Calculated properties

| compound | space group | method | remark | electron effective mass [mₑ] |
|---|---|---|---|---|
| Zn₇MgHg₂Se₂Te₈ | Cm | PBEsol | doubtful: the gap is so narrow that the bands may be inverted | 0.05 |
| In₄RbI₅ | I4/m | r2SCAN | - | 0.40 |